TASK on r²SCAN geometries predicts that heavily doped GaSb (F-43m) with 3.12% substitution of Sb by Sn ([Sn] = 5.5×10²⁰ cm⁻³) (periodic array of neutral dopants, at the undoped r2SCAN+rVV10 lattice, no spin-orbit coupling) (remark: the same calculation in HSE06 missed its lab check) has a shift of the absorption edge to higher energy of 0.469 eV, a free-hole optical mass m_opt of 0.305 m0 and a bare plasma energy of 1.58 eV.
TASK on r²SCAN geometries predicts that rhenium-doped R3m InGaZnO4 with a dopant concentration of 1.4×10²¹ cm⁻³ (11.1% of the zinc sites) (crystal with Ga and Zn in separate layers, periodic array of neutral dopants, at the undoped r2SCAN lattice, site symmetry 1, no spin-orbit coupling) (remark: the same calculation in HSE06 missed its lab check; another form is close in energy, and other methods may prefer it) has an absorption-edge blueshift of the pristine host in the rigid-band approximation (RBA) at equivalent electron doping of 1.265 eV, a rigid-band electron optical effective mass of the undoped host at equal carrier density of 0.476 m0 and an unscreened plasma frequency ħω_p (rigid-band model of the undoped host, same electron density) of 1.99 eV.
r²SCAN predicts that InSb (F-43m) with Si on 1.56% of the In sites (2.3×10²⁰ cm⁻³) (periodic array of neutral dopants, at the undoped r2SCAN+rVV10 lattice, no spin-orbit coupling) (remark: the same calculation in HSE06 missed its lab check; the sampled k-points may miss some valleys) has an optical bandgap increase of the undoped host with as many excess electrons in a homogeneous neutralizing background of 0.886 eV, an optical effective mass for the same electron doping modelled by a uniform neutralising background instead of dopants of 0.160 m0 and a bare free-carrier plasmon energy of the impurity-free host with the same number of added electrons in jellium of 1.39 eV.
HSE06 on r²SCAN geometries gives bulk InP (F-43m) in which Ca substitutes for 6.25% of the In (N_Ca = 1.2×10²¹ cm⁻³) (periodic array of neutral dopants, at the undoped r2SCAN+rVV10 lattice, no spin-orbit coupling) (remark: this method missed its lab check) a shift of the absorption edge to higher energy of 0.633 eV, a free-hole optical mass m_opt of 0.679 m0 and a bare plasma energy of 1.58 eV.
LAK on r²SCAN+rVV10 geometries predicts that γ-InSe:P (R3m) with 6.25% of Se replaced by P (1.1 × 10^21 cm^-3) (bulk layered crystal, periodic array of neutral dopants, site beside 3 In (in its layer's lower half, along z), at the undoped r2SCAN+rVV10 lattice, site symmetry 3m, no spin-orbit coupling) (remark: the same calculation in HSE06 missed its lab check; another form is close in energy, and other methods may prefer it) has an optical band gap widening of the undoped host with the same number of holes in the rigid-band model of 0.878 eV, an optical effective mass of the undoped host at the same hole concentration in the rigid-band approximation of 0.677 m0 and an unscreened plasmon energy of the undoped host at matched hole density in the rigid-band approximation (RBA) of 1.47 eV.
r²SCAN gives InGaZnO4 (R3m) with B on 25% of the Zn sites (3.1×10²¹ cm⁻³) (crystal with Ga and Zn in separate layers, periodic array of neutral dopants, at the undoped r2SCAN lattice, site symmetry m, no spin-orbit coupling) (remark: the same calculation in HSE06 missed its lab check; the host is distorted throughout the cell; another form is close in energy, and other methods may prefer it) an absorption-edge blueshift of the pristine host in the rigid-band approximation (RBA) at equivalent electron doping of 1.984 eV, a rigid-band electron optical effective mass of the undoped host at equal carrier density of 0.659 m0 and an unscreened plasma frequency ħω_p (rigid-band model of the undoped host, same electron density) of 2.53 eV.
TASK on r²SCAN geometries gives bulk GaSb (F-43m) in which Cd substitutes for 6.25% of the Ga (N_Cd = 1.1×10²¹ cm⁻³) (periodic array of neutral dopants, at the undoped r2SCAN+rVV10 lattice, no spin-orbit coupling) (remark: the same calculation in HSE06 missed its lab check) an optical band gap widening of the undoped host with the same number of holes in the rigid-band model of 0.732 eV, an optical effective mass of the undoped host at the same hole concentration in the rigid-band approximation of 0.334 m0 and an unscreened plasmon energy of the undoped host at matched hole density in the rigid-band approximation (RBA) of 2.13 eV.
LAK on r²SCAN geometries gives heavily doped CdTe (F-43m) with 6.25% substitution of Cd by Cu ([Cu] = 9.0×10²⁰ cm⁻³) (periodic array of neutral dopants, at the undoped r2SCAN+rVV10 lattice, no spin-orbit coupling) (remark: the same calculation in HSE06 missed its lab check) a shift of the absorption edge to higher energy of 0.162 eV.
TASK on r²SCAN geometries gives heavily doped GaSb (F-43m) with 1.56% substitution of Ga by Cd ([Cd] = 2.7×10²⁰ cm⁻³) (periodic array of neutral dopants, at the undoped r2SCAN+rVV10 lattice, no spin-orbit coupling) (remark: the same calculation in HSE06 missed its lab check) a shift of the absorption edge to higher energy of 0.278 eV, a free-hole optical mass m_opt of 0.302 m0 and a bare plasma energy of 1.12 eV.
r²SCAN gives heavily doped CdTe (F-43m) with 3.12% substitution of Te by As ([As] = 4.5×10²⁰ cm⁻³) (periodic array of neutral dopants, at the undoped r2SCAN+rVV10 lattice, no spin-orbit coupling) (remark: the same calculation in HSE06 missed its lab check) a shift of the absorption edge to higher energy of 0.178 eV, a free-hole optical mass m_opt of 0.624 m0 and a bare plasma energy of 0.999 eV.